| Compound | Space group | Method | Remark | Energy of formation [eV per atom] |
|---|---|---|---|---|
| tetragonal Mn2CoAl3 | #123 | r2SCAN meta-GGA | - | -0.39 |
| orthorhombic LaScNi2Al4 | #38 | r2SCAN meta-GGA | - | -0.59 |
| tetragonal Ni2CuAuSn8 | #139 | OFR2 | doubtful: it includes the strain energy of another functional's geometry | -0.08 |
| rhombohedral Ga3AlP2Bi2 | #160 | rev-vdW-DF2 | doubtful: it includes the strain energy of another functional's geometry | -0.07 |
| LaSO | Cmce | DFT-LDA | doubtful: it includes the strain energy of another functional's geometry | -2.88 |
| trigonal Cd6S3Se2Te | #156 | r2SCAN meta-GGA | - | -0.74 |
| tetragonal CaAgSiGe2 | #107 | DFT-LDA | doubtful: it includes the strain energy of another functional's geometry | -0.27 |
| LiGeN | P63mc | SevenNet-l3i5 (machine-learned potential) | - | -0.33 |